Computed values

1. R-Nb2O5 [C2/m], +3.6% shear strain between [010] and [001]: SevenNet-l3i5 (machine-learned potential) E_strained − E_unstrained 2.565 meV atom⁻¹, tangential stress 1.554 GPa
2. Cs2P2SO5 [Imm2, orthorhombic], +1% biaxial strain parallel to (001): r2SCAN meta-GGA E_strained − E_unstrained 0.470 meV atom⁻¹, mean in-plane stress (negative in compression) 0.319 GPa